Q: What does GGA-PBEsol give for Pt2AuAg8 (C2/m)?
A: The formation energy is -0.01 eV per atom.